First-principles data

SnSSe (P2/m), free-standing 2D crystal, 2-layer-thick film; PBEsol+D3(BJ); conduction band minimum below the vacuum level 5.26 eV
(010)-oriented KLiBr2 surface (Cmcm), 7.2 Å thick film; HSE06; conduction band minimum below the vacuum level 2.34 eV
alpha-SnO (P4/nmm), sheet, 3 layers; rev-vdW-DF2; conduction band minimum below the vacuum level 3.82 eV [measured: SnO (P4/nmm): electron affinity 3.8 eV (printed film about 4 nm thick, UPS)]
InAlAsSb (P3m1), (11-20) surface, 10.8 Å film; LDA; conduction band minimum below the vacuum level 4.19 eV
(010)-oriented MgZnSe2 surface (Pmc2_1), 14.2 Å thick film; PBEsol; conduction band minimum below the vacuum level 3.88 eV
Bi2Ti2O7 (C2/m), (110) surface, 16.7 Å film; vdW-DF3-opt2; conduction band minimum below the vacuum level 3.79 eV
BiSb3Se4Te2 (Cm), free-standing 2D crystal, 1L; HSE03 (remark: doubtful); conduction band minimum below the vacuum level 4.59 eV
(100)-oriented LiBa2AlS4 surface (P2_1/m), 13.7 Å thick film; r2SCAN+D4; conduction band minimum below the vacuum level 3.09 eV
(100)-oriented Ga5P3As2 surface (Imm2), 5.9 Å thick film; r2SCAN; conduction band minimum below the vacuum level 4.87 eV
(110)-oriented InGaNAs surface (Pmc2_1), 6.6 Å thick film; HSE06; conduction band minimum below the vacuum level 4.00 eV
KNaGe2As2, thin (11-20)-oriented layer, ≈8 Å thick, Na → Ag substitution at the outermost Na sites; r2SCAN (remark: doubtful: the cells may differ in a second way, such as a distortion that only some of them made, so their differences needn't come from the stated change); conduction band minimum below the vacuum level 2.74 eV
(100)-oriented Al2PAs surface (Pmn2_1), 3.9 Å thick film; HSE06; conduction band minimum below the vacuum level 3.47 eV